First-principles data

With r²SCAN, we obtain for an In atom (bonded to 5 O at 2.08 to 2.40 Å) in amorphous In-Ga-O with In:Ga = 2:1 (defect-free, quenched sample 6) (remark: such values missed their lab check, which had only other elements; a learned potential made the glass) a ¹¹⁵In NMR quadrupolar coupling parameter C_Q of -103 MHz and a quadrupole asymmetry parameter η of 0.73.